Simulation summary

CH₃NC(CH)N on the (101) face of Al/Cu-terminated θ-CuAl₂
functional: rev-vdW-DF2
shortest C–Al bond length between adsorbate and surface: 1.99 angstrom
shortest C–Cu bond length between adsorbate and surface: 2.13 angstrom
shortest N–Al bond length between adsorbate and surface: 1.89 angstrom
longest C–H bond in the adsorbed species: 1.10 angstrom
internal C-C bond length of the adsorbate: 1.41 angstrom
longest C–N bond in the adsorbed species: 1.45 angstrom